DFT results

Q: What does r²SCAN+rVV10 give for one Ne atom in ZrSiO4 in the amorphous state (at one cell's bottleneck, in a ring of 5 Zr, 4 Si and 9 O atoms, centred 2.06 Å from the nearest atom of the undisturbed glass, closest contact Ne to O 2.34 Å, at the transition state) (remark: a learned potential made the glass)?
A: The Bader effective charge of neon is -0.04 e, the largest single-atom displacement of the glass network is 0.33 Å and the host strain energy is 0.31 eV.